Simulation summary

compound	symmetry	system	method	remark	closest Pt···Pt contact [Å]	smallest separation between any platinum atom and its nearest silicon neighbour [Å]	closest Si···Si contact [Å]
PtSi	Pnma	Si randomly substituted for Pt, 3.0 defects per 100 lattice sites, i.e. 6% of the Pt sublattice	PBEsol	the perfect host distorts too; many defects may have changed form on relaxing	2.76	2.32	2.23